Computed values

We ran ωB97M-V//ωB97X-D3(BJ) on the gas-phase ion-pair formation e⁻ + CoCp(NCMe) → Co(NCMe)⁺ + Cp⁻ + e⁻ (NCMe: acetonitrile) (remark: not checked against measurements; a ground state's spin is unsure) and found that its 0 K thermochemical threshold energy is 7.38 eV. When c-BN:O (F-43m) with O_N on 1.56% of N sites, 1.3×10²¹ cm⁻³ (periodic charge-neutral doping, pristine r2SCAN lattice constants, SOC not included) is calculated with HSE06 on r2SCAN geometries (remark: this method missed its lab check), the optical mass for the same number of electrons added to the frozen bands of the undoped host is 0.407 m_e and the unscreened plasma frequency ħω_p (rigid-band model of the undoped host, same electron density) is 2.12 eV. We ran LAK on r2SCAN geometries on an O atom (bonded to 1 Ga and 3 Zn; 3.47 Å from the defect) at an O vacancy (charge +2; the missing O was bonded to 1 Ga and 3 Zn; nearest metals Zn at 2.1 Å, Ga at 2.3 Å, Zn at 2.5 Å, Zn at 2.7 Å and Zn at 2.9 Å) in amorphous gallium zinc oxide with an atomic Ga:Zn ratio of 1:2 (remark: such values missed their lab check; a learned potential made the glass; includes a lasting rearrangement of the glass) and found that its ¹⁷O quadrupolar coupling constant C_Q is 2.96 MHz. When a near-interface V_C at Al₂O₃/4H-SiC(0001) (SiC side of interface 1 between Si-face 4H-SiC(0001) and Al₂O₃, depth 1.4 Å, site with bonds to 4 Si) is calculated with HSE06 (remark: one site in one model; this method missed its lab check), the E(0/-2) − EV in terms of the 4H-SiC valence band edge is 2.92 eV, the thermodynamic charge-transition level ε(0/-2) below the conduction-band minimum of 4H-SiC is 0.21 eV, the Fermi level above the amorphous Al₂O₃ VBM at which charge states 0 and -2 have equal formation energy is 4.51 eV and the E_CBM(a-Al₂O₃) − ε(0/-2) is 0.93 eV. When Nb at the Ru/TiN coincidence phase boundary, (0001) plane of Ru against the Ti-terminated (111) plane of TiN (A = 1.01 nm² per solute, coincidence lattice of 16:13 surface meshes, azimuthal rotation 13.9°, TiN strained by 0.3% and 0.3%) is calculated with PBEsol (remark: the same calculation in r2SCAN missed its lab check; an idealized interface, with no sites tried inside the TiN; the conductor would break within itself first), the Rice-Wang change in cleavage work per impurity atom (negative when embrittling), impurity left on the Ru side of the cleaved interface is -0.41 eV. When Ca-Ta co-doped m-Hf₀.₅Zr₀.₅O₂ (P21/c), 6.25 cat% Ca and 12.5 cat% Ta (zero stress, one Hf₁₃Zr₁₃Ta₄Ca₂O₆₄ special quasirandom structure (SQS)) is calculated with LDA (remark: not checked against measurements), the shortest cell edge in the pseudocubic setting is 5.065 Å, the intermediate edge length of the pseudocubic cell is 5.156 Å and the longest pseudocubic lattice constant is 5.221 Å. When a surface O atom (bonded to H and Zn, and to Zr of the adsorbate; donating an H bond to O; 0.6 Å above the adsorbate-free surface's top heavy atom) beside the adsorbed product of the step O-H* + ZrCp(NMe2)3 → O-Zr(C5H5)(NMe2)2* + HNMe2 on (0001)-oriented wurtzite-phase ZnO, surface-hydroxylated to 5.6 bridging OH groups/nm² (adsorbed at an areal density of 0.92/nm²) is calculated with r2SCAN ΔSCF on r2SCAN+rVV10 geometries (remark: its lab check passed, but had no case like this; the slab has an unscreened polarization field; the slab's own field lowers the top's lines by roughly 0.2 eV against the substrate's; the product may have lower forms), the O 1s BE (vs. E_vac of the adsorbate-free surface, one-point calibration to experiment) is 533.78 eV, the O 1s chemical shift referenced to the substrate's own O 1s line is 0.50 eV and the O 1s core-level shift excluding final-state screening, relative to the same line of the substrate is -0.24 eV. When the band of the C-C stretch of CH bonded to two C (mixed with the bend of CH bonded to two C; the highest in wavenumber of 4 such; 2 modes per cell) at the reacting site after the step Si-H* + SiPh(OMe)3 → Si-SiPh(OMe)2* + MeOH on H-saturated Si(100)-2×1 (two H per dimer, one on each Si) (cell covering 1.2 square nanometres) is calculated with PBEsol (remark: not checked against measurements; the product may have lower forms), the infrared intensity I⊥ (per cell, field perpendicular to the surface plane) is 0.5 km/mol. We ran B2GP-PLYP-D3(BJ)//ωB97X-D3(BJ) on the gas-phase dissociation GeCl3(hfac) → GeCl2(hfac) + Cl (hfac: hexafluoroacetylacetonato) (remark: not checked against measurements) and found that its bond dissociation energy at 0 K is 2.96 eV. When OH⁻-mediated scission of the Si–Sb bond in SiF₃–SbH₂ in water (Si:Sb cluster model) (3 extra explicit H2O, [etchant] = 1 M, associative pathway) is calculated with DLPNO-CCSD(T)/CBS//B3LYP-D4 plus ωB97M-V/SMD solvation (remark: this method missed its lab check), the effective activation Gibbs energy at 25 °C (maximum rise above the lowest preceding minimum, reactants included) is 38.3 kJ/mol and the log10 of the reaction rate per bond in 1/s from the Eyring equation at 25 °C with 1 M etchant is 6.1. We ran HSE06 on a substitutional Nb impurity at the Pb site in orthorhombic PbZrO₃ (4h position coordinated to 8 O (mean distance 2.73 Å), μi referenced to the elemental phases) (remark: an unsure finite-size correction; a hybrid suits this metal reservoir poorly; not checked against measurements) and found that its charge-state -5 formation energy (EF at the VB maximum) is 18.14 eV. We ran HSE06 on r2SCAN+rVV10 geometries on a substrate-free Hf₀.₅Zr₀.₅O₂ film 6 cation layers thick, cut parallel to the (100) plane of the non-polar Pbcn crystal (4.9 x 5.7 x 5.2 Å reference cell for hkl, interleaved Hf and Zr planes, top and bottom surfaces each with 2 H₂O adsorbed per 30 Å² cell) (remark: not checked against measurements; the bare film is only metastable; sensitive to the arrangement of H) and found that its ionisation potential shift relative to the clean slab (measured from the bulk valence band maximum, averaged over the two faces) is -0.39 eV. We ran RPBE on r2SCAN geometries on an extra Re atom in amorphous W39Si23N38 (relaxed from the largest voids, mean over sites) (remark: not checked against measurements; a learned potential made the glass; the glass settled further at some sites) and found that its solution energy referenced to bulk Re is 0.94 eV. We ran ωB97X-D3(BJ) on the product complex of the gas-phase silylation Ni(CH2CHCH2)Cp + SiHCl3 → Ni(SiCl3)Cp + CH3CHCH2 (singlet state) and found that its scissile Ni–C bond distance is 2.00 Å, its Ni-C MBO (bond broken on reaction) is 1.29, its scissile H–Si bond distance is 4.11 Å, its H-Si MBO (bond broken on reaction) is 0.00, its r_Ni–Si (bond formed during the reaction) is 2.17 Å and its Mayer bond order for the nickel–silicon bond established in the course of the reaction is 0.91. When a hydroxyl's O at an O vacancy holding two H (charge +2) in a-InGaZnO (In:Ga:Zn = 1:4:1) is calculated with r2SCAN (remark: such values missed their lab check; a learned potential made the glass; some sites aren't minima in HSE06; some sites include a lasting rearrangement of the glass), the 9-site mean of the magnitude of C_Q = eQV_zz/h for O-17 is 5.34 MHz, the ¹⁷O NMR quadrupolar coupling magnitude abs(C_Q), lowest of 9 sites is 3.94 MHz, the maximum absolute nuclear quadrupole coupling constant C_Q of oxygen-17 among 9 sites is 7.05 MHz and the site-to-site variation in the absolute ¹⁷O quadrupole coupling constant C_Q (1σ, 9 sites) is 1.06 MHz. When the gas-phase dissociation Mo(MeCp)(NO) → Mo(NO) + MeCp is calculated with CCSD(T)//ωB97X-D3(BJ) (remark: not checked against measurements; some of this molecule's thresholds have a large triples correction; a ground state's spin is unsure; spin-contaminated), the bond dissociation energy at 0 K is 3.81 eV. When tetragonal (P42/nmc) Hf0.5Zr0.5O2 with Y on 6.25% of the cation sites and H on 3.12% of the anion sites (stress-free, one quasi-random Hf15Zr15Y2O62H2 cell) is calculated with r2SCAN+rVV10 (remark: this method missed its lab check), the total energy relative to the ferroelectric orthorhombic phase (Pca21) is 40.0 meV per formula unit. When a vacancy on the O sublattice complexed with a substitutional N impurity at the O site in rutile GeO₂ (charge 0, spin 1/2, about C2v symmetry, nucleus: N with 3 Ge at 1.80 to 1.88 Å, part of the defect, 4.37 Å from the atom with the most spin) is calculated with PBEsol on HSE06 geometries (remark: this charge is never the stable one), the a_iso(¹⁴N) is 42.8 MHz, the ¹⁴N dipolar HFCC A_dip (A∥ = A_iso + 2A_dip) is 3.23 MHz, the ¹⁴N quadrupole coupling constant e²qQ/h is -5.21 MHz and the net spin within the atom's Voronoi cell is 0.071 electrons. When CHNCH on Pt(111) is calculated with rev-vdW-DF2, the adsorbate net charge from Bader charge analysis is -0.03 e, the work function shift on adsorption at 1 adsorbate per 1.29 nm² is -0.24 eV and the top harmonic vibrational frequency of the adsorbed species is 3026 cm-1. When fcc Cu Σ3(112)[11̄0] symmetrical tilt grain boundary with Ge solute (area per solute atom of 0.63 nm²) is calculated with r2SCAN (remark: not checked against measurements), the free surface segregation energy E_seg (bulk Cu substitutional reference, most stable site on either fracture surface, exothermic negative) is -0.91 eV. We ran rev-vdW-DF2//r2SCAN+rVV10 on the reaction Hf(en)* + 4 F* → Hf vacancy + HfF4(en)(g) (en = ethylenediamine) at a top Hf atom (originally bonded to 6 F; already out on the surface, 6.3 Å from its lattice site) on fluorinated monoclinic HfO₂(1̄11) surface at a F coverage of 18.3 nm⁻² (on a reconstructed surface, cell area 1.31 nm²) (remark: not checked against measurements; includes a rearrangement of the surface; the surface has many rebuilt forms, and lower ones may exist; the surface is metastable, as it has a lower form) and found that its ΔE_des of the etch product is 2.91 eV. When the reaction Ca* + SiF4(g) → [1 Si in Ca's place, with 2 F adsorbed]* + CaF2(g) at a top Ca atom (originally bonded to 5 O) on bare CaO(100) (1.37 nm² cell) is calculated with rev-vdW-DF2//r2SCAN+rVV10 (remark: not checked against measurements), the reaction energy for the conversion step is 0.39 eV. When a Si atom (bonded to 3 Cl and Si) of intact adsorbed Si2Cl6 on bare GaN (101̄0) substrate (adsorbed at an areal density of 1.01/nm²) is calculated with r2SCAN+rVV10 (remark: partly dissociated, with a bond stretched by over 18%; at best metastable, as a reacted form is lower), the min. Si-Cl bond distance is 2.03 Å, the longest Si–Cl bond is 2.13 Å, the Si–Si bond length is 2.39 Å and the vertical offset Δz from the highest non-H atom of the pre-adsorption surface is 2.8 Å. We ran r2SCAN+rVV10 on an M-phase (P21/c) Hf₀.₅Zr₀.₅O₂ (001) film with 6 layers of metal ions and vacuum on both sides (2×1 lateral cell, Hf and Zr alternating plane by plane, bare surfaces, 1 Zn on Hf sites and 1 O vacancy per 53 Å² cell, dopants in the second cation layer in from the face with the lower vacuum level before doping) (remark: not checked against measurements) and found that its incorporation energy of Zn from wurtzite ZnO, with monoclinic HfO₂ as by-product is 0.997 eV per Zn and its Δ(ΔE_vac) on doping (higher minus lower vacuum-level face of the undoped film) is -0.51 eV.